When the TaN(10-11) surface reaction NH3* → NH2* + H* (ε phase, N-terminated slab) is calculated with RPBE//rev-vdW-DF2 (remark: not checked against measurements), the ΔE_rxn (species adsorbed separately) is -1.04 eV. When Mg and Si co-doped wurtzite GaN (16.7% and 16.7% of cation sites, respectively) (no applied stress, one SQS realization with cell contents Ga32Mg8Si8N48) is calculated with r²SCAN+rVV10 (remark: not checked against measurements), the squared thickness-mode coupling factor k_t² is 2.5 %. When AlH2I adsorbed on the Cu(111) surface is calculated with optB88-vdW//rev-vdW-DF2 (remark: the same calculation in rev-vdW-DF2 missed its lab check), the adsorption energy E_ads (negative = bound) is -1.88 eV and the energy of formation from Al(s), HI(g) and H2(g) is -2.13 eV. We ran B3LYP-D4/C-PCM on the fourth transition state in the aqueous cleavage of the Si-N bond of SiF3-NHSiH3 (a cluster model of silicon nitride) by water (helped by H3PO4) (3 further explicit waters, etchant at 1 mol/L, associative path; at this point: H transfer) and found that its d(Si–N) for the bond to the leaving group is 1.932 angstrom and its abs(ν_imag) is 753 cm-1. When an isolated Cu atom adsorbed on W(110) covered by two pseudomorphic Ag overlayers is calculated with r²SCAN+rVV10 (remark: this method missed its lab check on metal adatoms; a lower site may have been missed; the added element's arrangement is assumed), the adatom adsorption energy E_ads (gas-phase atom as zero, negative if bound) is -2.956 eV. We ran RPBE//r²SCAN+rVV10 on the reaction TiCl2* + F* + SiCl4(g) → TiCl3* + SiFCl3(g) at a top Ti atom (originally bonded to 4 O and 2 F) on anatase TiO2(101) covered with 10.3 F per nm² (1.16 nm^2 surface supercell) (remark: not checked against measurements; a state may be metastable) and found that its reaction energy for uptake of the ligand is 0.46 eV. We ran HSE06 ΔSCF on r²SCAN+rVV10 geometries on an O atom (in O2S; bonded to S, and to Si of the surface) of reacted SO2 (inserted into a surface Si-Si bond) on Si(100)-(2×1), with one H on each dimer atom (coverage 0.85 per nm²) (remark: not checked against measurements; other products may be lower) and found that its ΔBE(O 1s) vs. O bonded to S in SO2(g) is -3.62 eV. When the CH3C(CH3)C(CH3)CH3* → CH3C(CH2)C(CH3)CH3* + H* step on ruthenium/silicon-terminated CsCl-type RuSi(110) is calculated with harmonic transition-state theory on RPBE//rev-vdW-DF2, the log10 of the reverse rate coefficient in s⁻¹ per surface site at 300 °C, for unit coverages of the reacting species is 6.8 and the base-10 logarithm of the reactive sticking coefficient at 300 °C is -20.9. We ran r²SCAN-D4//ωB97X-D3(BJ) on the vapor-phase elimination of atomic O from SbOF2 to give SbF2 (remark: not checked against measurements) and found that its BDE at 0 K is 3.34 eV. We ran rev-vdW-DF2 on As in place of one Co atom 3.0 Å below the Co/Si-terminated CoSi(100) surface (remark: this method missed its lab check on pure metals; metastable, as a structure with a displaced host atom lies over 1 eV lower) and found that its impurity segregation energy, E(this site) − E(same site type 4.3 Å deep) is -0.89 eV. When Si-site P in zircon-type HfSiO4 (most stable geometry for each charge state) is calculated with DD-r²SCAN (remark: not checked against measurements), the E(-1/+1) - E_VBM is 6.69 eV, the dε(+1/-1)/dP, referenced to the VBM is 20 meV/GPa and the pressure coefficient of the (+1/-1) transition level relative to the conduction band, as depth below the CBM is 4 meV/GPa. We ran r²SCAN+rVV10//rev-vdW-DF2 on cleavage of fluorine from surface-bound AlH3F, with AlH3 and F both staying adsorbed, on Al3Ta(110) terminated by aluminum (remark: the same calculation in rev-vdW-DF2 missed its lab check; only an estimate, as no saddle converged) and found that its energy barrier for the surface reaction from the adsorbed initial state is 0.27 eV. When Bi on In's site in bixbyite In2O3 (Ia-3) (on the In site with 6 O neighbours at a mean 2.19 Å, net spin 0 μB at charge +2 and 1 μB at charge +1, in a metastable form at charge +2) is calculated with HSE, the generalized coordinate change ΔQ, charge states +2/+1 is 1.57 amu^½ Å and the peak atomic displacement for the +2/+1 charge-state pair is 0.12 angstrom. We ran HSE06 on r²SCAN geometries on 1/2[1-10](111) slip in GaP (F-43m) (shuffle-set slip, 10×10²⁰ valence-band holes per cubic centimeter) (remark: not checked against measurements) and found that its unstable stacking-fault energy, also relaxed sideways is 1414 mJ/m². When the reaction RuO(tmm)* → RuO* + tmm* on Ru(10-11) (tmm: trimethylenemethane) is calculated with harmonic transition-state theory on optB88-vdW//rev-vdW-DF2 (remark: the same calculation in rev-vdW-DF2 missed its lab check on barriers; DFT didn't follow the whole path), the log10 k_fwd (s⁻¹) at 200 °C is 6.5, the log10 k_fwd (s⁻¹) at 300 °C is 7.7, the log10 k_fwd (s⁻¹) at 400 °C is 8.5 and the log10 of the reverse rate coefficient in s⁻¹ per surface site at 300 °C, for unit coverages of the reacting species is 8.4. We ran transition-state theory on ωB97M-V//r²SCAN+rVV10 on the reaction O-[C4H12NSi]* + Hf(MeCp)2Me(OMe) → O-Hf(MeCp)2(OMe)* + [C4H12NSi]Me (Hf(MeCp)2Me(OMe) = methoxo(methyl)bis(methylcyclopentadienyl)hafnium) at a full inhibitor layer of bis(dimethylamino)dimethylsilane (bound by SiMe2(NMe2)2 + H* → SiC4H12N* + C2H7N; 2.1 per nm²), less one molecule per cell, on non-crystalline SiO2 with 4.1 surface OH groups per square nanometer (in-plane cell area 1.45 nm², pressure of the gas 10 Pa) (remark: not checked against measurements; a higher saddle may lie on the way; from a constrained structure, not a true saddle; one patch of a glass that a learned potential made; the reference layer relaxed to a lower form; the slab has a lower form; with estimated vibrations) and found that its log10 of the rate constant from the adsorbed state in s⁻¹ at 250 °C is -17.1. We ran RPBE on a single Cu adatom on one layer of pseudomorphic Ru on Ta(110) (remark: the same calculation in r2SCAN+rVV10 missed its lab check on metal adatoms; the clean slab's structure differs between functionals; the added element's arrangement is assumed) and found that its adatom adsorption energy E_ads (gas-phase atom as zero, negative if bound) is -2.807 eV. When the reaction Ir(acac)3* + H* → Ir(acac)2* + Hacac* on Ir(211) (Hacac: acetylacetone (enol), acac: acetylacetonate) is calculated with r²SCAN+rVV10//rev-vdW-DF2 (remark: the same calculation in rev-vdW-DF2 missed its lab check; the path may rise further; only an estimate, as no saddle converged), the barrier height from the separately adsorbed reactants is 2.26 eV. When the gas-phase reaction Ir(MeCp)(cod) → Ir(cyclo[CH2CH2CHCHCH2CHCHCH])(MeCp) + H (cod: 1,5-cyclooctadiene) is calculated with optB88-vdW//PBE0-D3(BJ) (remark: not checked against measurements), the molar reaction enthalpy at 298 K is 367.6 kJ mol⁻¹. When IrAl(110) (CsCl structure type) with a single Cl atom adsorbed per surface supercell (simulation cell covering 101 Å² of surface) is calculated with LAK + Boltzmann transport (remark: the same calculation in r2SCAN missed its lab check on pure metals; a wider cell would probably scatter more), the non-specularity 1 − p of electron scattering (0 if specular) is 0.359, the Δρ·d per surface, thick-film limit, averaged over current directions is 17.51 μΩ cm nm, the thickness-normalised excess resistivity Δρ·d for one surface of a thick film, current in the [001] direction is 6.50 μΩ cm nm, the thickness-normalised excess resistivity Δρ·d for one surface of a thick film, current in the [1-10] direction is 28.87 μΩ cm nm, the σ_diff per defect is 7.4 Å² and the increase in ρt over the clean surface, normalized to 1 defect per nm² is 3.62 μΩ cm nm. When Si3Ge (space group P-4m2) in which Bi replaces 6.25% of the Ge atoms (7.5×10²⁰ cm⁻³) (ordered alloy, neutral dopants in a periodic supercell, undoped r2SCAN lattice parameters) is calculated with r²SCAN (remark: not checked against measurements; rough, as the carriers share unlike valleys), the average linear lattice strain if the cell were allowed to relax is 0.300 %, the strain along the c axis if the cell were allowed to relax is 0.424 %, the in-plane lattice strain (⊥ c) on relaxing the cell is 0.238 %, the lattice strain Δa/a0 normalised by the number of dopant atoms per unit volume is 3.99 Å^3 and the calculated bandgap variation arising from impurity-induced lattice strain alone is 0.011 eV. When a H interstitial in zinc blende InP (total magnetic moment 1 μB for q = 0 and 0 μB for q = -1, metastable configuration at q = 0) is calculated with HISS (remark: one charge is never the lowest (negative U); such barriers missed their lab check, and real ones can be far lower), the classical electron capture barrier at charge 0 from the configuration coordinate diagram is 0.20 eV, the Marcus-theory energy barrier to electron capture, initial charge 0 is 0.10 eV and the Marcus barrier for hole capture in charge state -1 is 0.02 eV. When a Ga atom (neighbours O at 1.84, 1.85, 1.89 and 1.99 Å; nearest metal Ga at 2.69 Å; 2.05 Å from the defect) at an O vacancy holding one H (charge 0; as H on metal; the missing O was bonded to 3 Ga; nearest metals Ga at 1.8 Å, Ga at 2.0 Å, Ga at 2.1 Å, Ga at 3.2 Å and Ga at 3.4 Å) in Ga2O3 in the amorphous phase is calculated with LAK on r²SCAN geometries (remark: a learned potential made the glass; this form is never the stable one in HSE06), the s-projected atomic spin population (PAW sphere) is 0.024 electrons, the np↑ − np↓ within the atomic PAW sphere is 0.029 electrons and the d spin density integrated over the atom's PAW sphere is 0.017 electrons. We ran GGA-PBEsol on monoclinic (P21/c) HfO2 with Ce on 9.38% of the cation sites (stress-free, one quasi-random Hf29Ce3O64 cell) and found that its tr(ε^S)/3 (static, relative) is 19.6, its smallest principal value of εr^S (static) is 16.6, its intermediate principal static dielectric constant at constant strain is 20.1 and its largest principal static dielectric constant at fixed strain is 22.3. We ran r²SCAN+rVV10 on Ce:Hf0.5Zr0.5O2 in the non-polar Pbcn phase, 6.25% Ce on cation sites (in-plane lattice fixed to the polar phase's (111) plane at +3% biaxial strain, most stable orientation of this phase, one Hf15Zr15Ce2O64 special quasirandom structure) and found that its average Bader charge of Ce is 2.43 e, its average Bader charge of Hf is 2.74 e, its average Bader charge of Zr is 2.70 e and its average Bader charge of O is -1.35 e. We ran ωB97M-V//r²SCAN+rVV10 on RuCp2 adsorbed on GaN(0001), with OH on three in four of the top Ga atoms and H2O on the rest (coverage 0.95 per nm², intact) (remark: not checked against measurements; the slab has an unscreened polarization field; the surface is metastable, as it has a lower form) and found that its adsorption energy (negative if bound) is -0.61 eV. When gaseous TaO(OMe)3⁻ (doublet, anion of: trimethoxooxotantalum) is calculated with ωB97X-D3(BJ) (remark: the ion is at best metastable), the minimum Hirshfeld spin population on a single methoxide ligand is 0.05 and the maximum Hirshfeld spin population on a single methoxide ligand is 0.07. We ran transition-state theory on rev-vdW-DF2//r²SCAN+rVV10 on the reaction O-H* + Hf(MeCp)2Me(OMe) → O-Hf(MeCp)2(OMe)* + CH4 (Hf(MeCp)2Me(OMe) = methoxo(methyl)bis(methylcyclopentadienyl)hafnium) at a full inhibitor layer of (dimethylamino)trimethylsilane (bound by SiMe3(NMe2) + H* → SiC3H9* + C2H7N; 2.5 per nm²), less one molecule per cell, on non-crystalline HfO2 with 6.7 surface OH groups per square nanometer (in-plane cell area 1.19 nm², pressure of the gas 10 Pa) (remark: not checked against measurements; a spectator ligand has slipped on or left its metal; an unconfirmed saddle; one patch of a glass that a learned potential made; with estimated vibrations) and found that its Arrhenius Ea of the reaction from the adsorbed state at 250 °C is 1.47 eV, its log10 of the rate constant from the adsorbed state in s⁻¹ at 250 °C is -3.6, its log10(k_rev/s⁻¹) at 250 °C is -3.3 and its log10 γ (γ = reaction probability per collision) at 250 °C is -14.3. We ran transition-state theory on r²SCAN-D4//PBE0-D3(BJ) on the gas-phase reaction SiHMe3 + H2O → SiHMe2(OH) + CH4 (remark: not checked against measurements; the barrier from the reactants' complex may be much higher) and found that its log10 of the effective first-order rate constant in s⁻¹ for 100 Pa of coreactant at 200 °C is -16.9, its log10 of the effective first-order rate constant in s⁻¹ for 100 Pa of coreactant at 300 °C is -13.4 and its log10 of the effective first-order rate constant in s⁻¹ for 100 Pa of coreactant at 400 °C is -11.0. When wurtzite Al0.67Sc0.33N alloyed with Hf at 2.08% of the metal sites and C at 2.08% of the non-metal sites (no applied stress, one SQS realization with cell contents Al31Sc16HfCN47) is calculated with GGA-PBEsol, the basal-plane static dielectric constant at fixed strain is 10.22 and the static dielectric tensor component ε33 at fixed strain is 15.02. When Si-site Mg in 4H-SiC (4H phase, silicon k position, q = -2, 1×10²⁶ defects/m³, orientation-averaged, no scattering by free electrons or holes) is calculated with PBEsol (partly with r²SCAN force constants) + T-matrix and Boltzmann transport (remark: the same calculation in r2SCAN missed its lab check on dopants that give free carriers; the defect's scattering is probably a little low), the lattice thermal conductivity κL at 200 K is 542 W/m-K, the lattice thermal conductivity κL at 400 K is 198 W/m-K and the lattice thermal conductivity κL at 600 K is 125 W/m-K. When the reaction in which OH⁻ cleaves the Ge–F bond of [GeF4-F]⁻ dissolved in water (with 3 extra explicit water molecules and 1 M etchant, via an associative route) is calculated with ωB97M-V/SMD//B3LYP-D4 (remark: this method missed its lab check; the change with temperature is unreliable; continuum solvation is poor at so high a charge), the Gibbs free energy of activation ΔG‡ at 80 °C for the greatest climb from the reactants or any previously reached minimum is 61.6 kJ mol⁻¹ and the per-bond log10 TST rate (rate in s⁻¹) for 1 M etchant at T = 80 °C is 3.8.